{"formula": "Pd2Si (11-21) (P-62m) on SnO2 (101) (P42/mnm)", "xc": "r2SCAN+rVV10", "d_min (film–substrate) [Å]": 1.69, "interface dipole [eV]": -0.800}
{"formula": "Cs2O (0001) (R-3m) on BeSe (111)A (F-43m), coincidence cell 2", "xc": "r2SCAN+rVV10", "d_min (film–substrate) [Å]": 3.68}
{"formula": "Au (111) (Fm-3m) on SrMg2N2 (0001) (P-3m1)", "xc": "r2SCAN+rVV10", "d_min (film–substrate) [Å]": 2.47, "interface dipole [eV]": 2.29}
{"formula": "La2BiO2 (101) (I4/mmm) on CdS (111)A (F-43m), coincidence cell 2", "xc": "r2SCAN+rVV10", "d_min (film–substrate) [Å]": 2.27, "interface dipole [eV]": -3.18}
{"formula": "YMg (100) (Pm-3m) on SnSe (010) (Cmcm)", "xc": "r2SCAN+rVV10", "d_min (film–substrate) [Å]": 2.76, "interface dipole [eV]": -0.831}
{"formula": "DyH2 (110) (Fm-3m) on YAlO3 (100) (Pnma)", "xc": "r2SCAN+rVV10", "d_min (film–substrate) [Å]": 2.21, "interface dipole [eV]": -0.881}
{"formula": "CuAl2 (101) (I4/mcm) on MgO (100) (Fm-3m), coincidence cell 2", "xc": "r2SCAN+rVV10", "d_min (film–substrate) [Å]": 1.91, "interface dipole [eV]": 2.02}
{"formula": "ErSb (100) (Fm-3m) on SrS (100) (Fm-3m), coincidence cell 2", "xc": "r2SCAN+rVV10", "d_min (film–substrate) [Å]": 2.78, "interface dipole [eV]": 0.731}
{"formula": "Pt (100) (Fm-3m) on MgSiAs2 (001) (I-42d)", "xc": "r2SCAN+rVV10", "d_min (film–substrate) [Å]": 2.29, "interface dipole [eV]": 0.662}
{"formula": "TaN (100) (Fm-3m) on Ga3PO7 (11-20) (R3m)", "xc": "r2SCAN+rVV10", "d_min (film–substrate) [Å]": 1.86}
{"formula": "Fd-3m TiW(111) [bcc (111)] on Fm-3m Cs2TeBr6(111)", "xc": "r2SCAN+rVV10", "d_min (film–substrate) [Å]": 2.55, "interface dipole [eV]": -0.938}
{"formula": "Im-3m W(110) on Fm-3m CaF2(111), fit 3", "xc": "r2SCAN+rVV10", "d_min (film–substrate) [Å]": 2.24, "interface dipole [eV]": 1.54}
{"formula": "P63/mmc Ti(10-11) on P4/nmm ThOS(001)", "xc": "r2SCAN+rVV10", "d_min (film–substrate) [Å]": 2.49, "interface dipole [eV]": -0.595}
{"formula": "AuSn (10-11) (P63/mmc) on MgCl2 (0001) (P-3m1)", "xc": "r2SCAN+rVV10", "d_min (film–substrate) [Å]": 3.05, "interface dipole [eV]": 0.419}
{"formula": "Fm-3m Au(111) on Fm-3m LiH(100)", "xc": "r2SCAN+rVV10", "d_min (film–substrate) [Å]": 1.75, "interface dipole [eV]": 1.62}
{"formula": "P63/mmc Ho(10-11) on Fm-3m CaF2(111)", "xc": "r2SCAN+rVV10", "d_min (film–substrate) [Å]": 2.28, "interface dipole [eV]": 1.33}
{"formula": "Pt (100) (Fm-3m) on CaZrO3 (010) (Pnma)", "xc": "r2SCAN+rVV10", "d_min (film–substrate) [Å]": 2.05, "interface dipole [eV]": 1.29}
{"formula": "TbZn (100) (Pm-3m) on KF (100) (Fm-3m)", "xc": "r2SCAN+rVV10", "d_min (film–substrate) [Å]": 2.11, "interface dipole [eV]": 2.21}
{"formula": "ScGe2 (010) (Cmcm) on GaN (11-20) (P63mc)", "xc": "r2SCAN+rVV10", "d_min (film–substrate) [Å]": 2.09, "interface dipole [eV]": -1.21}
{"formula": "C2/m Ca3V2O8(11-2) on Fd-3m C(100)", "xc": "r2SCAN+rVV10", "d_min (film–substrate) [Å]": 1.38}
{"formula": "R32 Ni3Se2(10-11) on P42/mnm SnO2(110)", "xc": "r2SCAN+rVV10", "d_min (film–substrate) [Å]": 1.90, "interface dipole [eV]": -1.39}
{"formula": "Pt (100) (Fm-3m) on CsPbCl3 (100) (Pm-3m)", "xc": "r2SCAN+rVV10", "d_min (film–substrate) [Å]": 2.40, "interface dipole [eV]": 0.984}
{"formula": "Fm-3m NaF(100) on Pnma Sr3GeO(010)", "xc": "r2SCAN+rVV10", "d_min (film–substrate) [Å]": 2.32, "interface dipole [eV]": -0.655}
{"formula": "PdTe2 (0001) (P-3m1) on HgF2 (111) (Fm-3m)", "xc": "r2SCAN+rVV10", "d_min (film–substrate) [Å]": 2.98, "interface dipole [eV]": -1.39}
{"formula": "Ta2C (01-11) (P-3m1) on ZnS (110) (F-43m)", "xc": "r2SCAN+rVV10", "d_min (film–substrate) [Å]": 2.13, "interface dipole [eV]": 0.189}
{"formula": "TiSb2 (101) (I4/mcm) on Na2Te (110) (Fm-3m)", "xc": "r2SCAN+rVV10", "d_min (film–substrate) [Å]": 2.84, "interface dipole [eV]": 1.29}
{"formula": "NdSe (100) (Fm-3m) on GaSb (100) (F-43m), coincidence cell 2", "xc": "r2SCAN+rVV10", "d_min (film–substrate) [Å]": 3.10, "interface dipole [eV]": -1.52}
{"formula": "Fm-3m NaCl(110) on Cmcm La3TaO7(001), fit 2", "xc": "r2SCAN+rVV10", "d_min (film–substrate) [Å]": 2.37, "interface dipole [eV]": 0.667}
{"formula": "BaF2 (110) (Fm-3m) on LaYO3 (001) (Pnma)", "xc": "r2SCAN+rVV10", "d_min (film–substrate) [Å]": 2.31}
{"formula": "BaCl2 (100) (Pnma) on Si (111) (Fd-3m)", "xc": "r2SCAN+rVV10", "d_min (film–substrate) [Å]": 2.24}
{"formula": "Fm-3m Pt(111) on P3221 SiO2(01-11)", "xc": "r2SCAN+rVV10", "d_min (film–substrate) [Å]": 2.16, "interface dipole [eV]": 0.105}
{"formula": "R-3m Sb(0001) on Fm-3m Na2Te(111)", "xc": "r2SCAN+rVV10", "d_min (film–substrate) [Å]": 3.23, "interface dipole [eV]": 0.775}